First-principles data

r2SCAN-L gives TiMo2Al(110) surface in F-43m (11.0 Å film) (remark: doubtful: it includes the strain energy of another functional's geometry) a surface energy σ of 2.1 J m⁻².

HISS predicts that the (010) surface of Cu2GeO3 in Cc (10.6 Å film) (remark: doubtful: it includes the strain energy of another functional's geometry) has a surface energy σ of 1.1 J m⁻².

PET-OMAD-S (machine-learned potential) predicts that Cd substituting for Al (site 1 of 3) in TiRu6Al5 in C2/m (1 in 15) has a ΔE_sub of 2.9 eV.

DFT-PBEsol gives neutral Ga on the As site in Ga3AlP2As2 in Cmm2 (32-atom cell) (remark: doubtful: the moment doesn't fit the electron count, so bands are partly filled on this k-mesh) a calculated widest band gap in the vicinity of the Fermi level of 0.355 eV and a calculated HOMO-LUMO gap of 0.000 eV.